First-principles data

AgNiF3 (Imm2) was studied in r2SCAN+U, where its site magnetic moment (max.) equals 1.75 Bohr magnetons, its saturation magnetization equals 0.00 T and its magnetic energy difference ΔE = E_other − E_FM (lowest-energy other order) equals -13 meV per magnetic atom.
Within DFT (r2SCAN), BaTi₃Pb₅ (P6/mmm, no. 191) (spin polarisation off) is found to have a calculated density of 9.25 g/cm³, an energy of cohesion of 3.60 eV per atom and a total density of states (TDOS) at E_F of 0.62 per eV per atom.
Within PBE+U, Be₄CrO₅ (P4₂/mmc, no. 131) is found to have a net magnetization of 0.00 μB per atom.
Within DFT (r2SCAN), γ-Bi₂MoO₆ is found to have a calculated density of 8.07 g/cm³, a formation energy with respect to competing phases of -19 meV per atom and an energy of cohesion of 4.77 eV per atom. Experimentally, it has a density of 8.25 g/cm³ (γ, X-ray density, X-ray diffraction).
thallium dihydrogen phosphate (TlH₂PO₄) (P1, no. 1) was studied in optB86b-vdW, where its enthalpy of formation equals -1.59 eV per atom.
Na3ScZrSe5 (Cm) was studied in vdW-DF3-opt2, where its atomic volume equals 23.0 A^3/atom.
V₂CN (P6₃/mmc, no. 194) was studied in DFT (r2SCAN), where its modulus of rigidity (G) equals 213 GPa and its Young's modulus (Y) equals 512 GPa.
Within r2SCAN+U, Li₂CoGeO₄ (Pmn2₁, no. 31) is found to have an atomic volume of 10.8 A^3/atom.
Y₃Co₁₃B₂ (P6/mmm, no. 191) was studied in DFT (r2SCAN), where its calculated density equals 7.60 g/cm³, its formation energy with respect to competing phases equals 52 meV per atom, its energy of cohesion equals 4.95 eV per atom and its total density of states (TDOS) at E_F equals 0.91 per eV per atom.
Within DFT (r2SCAN), lanthanum nickel carbide (LaNiC₂) (Cmcm, no. 63) is found to have an atomic volume of 13.9 A^3/atom.
Within r2SCAN+U, KCoMnF₇ (P1̄, no. 2) is found to have a calculated density of 3.53 g/cm³ and a formation energy with respect to competing phases of 41 meV per atom.
Within r2SCAN+U, Mg₂MnO₃ (P2/c, no. 13) is found to have a magnetic energy difference ΔE = E_other − E_FM (lowest-energy other order) of -50 meV per magnetic atom.
PrSiB₃ (Cmmm, no. 65) was studied in DFT-PBE, where its enthalpy of formation equals -0.47 eV per atom.
KFeSi₂O₆ (Fdd2, no. 43) was studied in DFT-PBE, where its calculated density equals 2.48 g/cm³, its formation energy with respect to competing phases equals 37 meV per atom and its energy of cohesion equals 5.62 eV per atom. In the lab, KFeSi2O6 (Fe-leucite, I41/a) shows a density of 2.695 g/cm³ (X-ray density).
Within DFT-PBE, La₂Fe₃Co₄ (R3̄m, no. 166) is found to have a site magnetic moment (max.) of 2.32 Bohr magnetons, a saturation magnetization of 0.96 T, a magnitude of the spin polarization at the Fermi level of 70 % and a magnetic energy difference ΔE = E_other − E_FM (lowest-energy other order) of 24 meV per magnetic atom.
Within r2SCAN+U, Mn₃GeO₆ (R3, no. 146) is found to have a calculated density of 5.33 g/cm³ and a formation energy with respect to competing phases of 25 meV per atom.
1T-LiTiSe₂ was studied in r2SCAN+rVV10 (remark: the magnetic order is undecided), where its site magnetic moment (max.) equals 0.81 Bohr magnetons, its saturation magnetization equals 0.16 T and its magnetic energy difference ΔE = E_other − E_FM (lowest-energy other order) equals 2 meV per magnetic atom.
Within DFT (r2SCAN), La3NiGe5 (R32) is found to have an atomic volume of 22.7 A^3/atom.
TlMoO₃ (Fd3̄m, no. 227) was studied in DFT (r2SCAN), where its atomic volume equals 14.5 A^3/atom.
Within G₀W₀@r2SCAN, IrSeI (F4̄3m, no. 216) (start: r²SCAN) is found to have a smallest direct energy gap from single-shot GW with r²SCAN orbitals and eigenvalues of 1.80 eV and a difference between the direct and fundamental band gaps (G0W0 from r2SCAN) of 0.00 eV.
Fe₄SiP₃ (Pm, no. 6) was studied in DFT (r2SCAN), where its site magnetic moment (max.) equals 1.42 Bohr magnetons, its saturation magnetization equals 0.00 T, its magnitude of the spin polarization at the Fermi level equals 0.0 % and its magnetic energy difference ΔE = E_other − E_FM (lowest-energy other order) equals -36 meV per magnetic atom.
Within r2SCANh, K₂SrTiO₄ (I4̄, no. 82) is found to have a calculated E_g^dir of 4.84 eV, a calculated density of 3.01 g/cm³ and a formation energy with respect to competing phases of 66 meV per atom.
P2IBrCl6 (Cm) was studied in r2SCAN+D4, where its net magnetization equals 0.00 μB per atom.
kononovite (NaMg(SO₄)F) was studied in hybrid DFT (HSE06), where its calculated band gap equals 7.88 eV.
Within DFT (r2SCAN), CrMn (Fd3̄m, no. 227) is found to have an enthalpy of formation of 0.05 eV per atom.
Within DFT-PBE, SrSmNiO₄ (I4mm, no. 107) is found to have an enthalpy of formation of -2.32 eV per atom.
Within DFT (r2SCAN), YRh₂B₂C (I4/mmm, no. 139) is found to have a calculated density of 7.42 g/cm³, a formation energy with respect to competing phases of -4 meV per atom, an energy of cohesion of 6.51 eV per atom and a total density of states (TDOS) at E_F of 0.33 per eV per atom.
antiperovskite Ca₃SnO (Pm3̄m, no. 221) was studied in DFT (r2SCAN), where its net magnetization equals 0.00 μB per atom.
Within DFT (r2SCAN), LiLaO₂ (Pca2₁, no. 29) is found to have an atomic volume of 13.0 A^3/atom.
Within DFT (r2SCAN), U₂Cr₂C₃ (C2/m, no. 12) is found to have an enthalpy of formation of -0.25 eV per atom.
Within DFT (r2SCAN), VB₂N₂ (P6₃/mmc, no. 194) is found to have a calculated density of 4.64 g/cm³, an energy of cohesion of 5.84 eV per atom and a total density of states (TDOS) at E_F of 0.313 per eV per atom.
Within a learned potential, quasi-harmonic to first order, on a structure that the potential relaxed and DFT didn't, Ce₂Ir₂O₇ (Fd3̄m, no. 227) is found to have an α_c (300 K, MLIP) of 9.2 ×10⁻⁶ K⁻¹.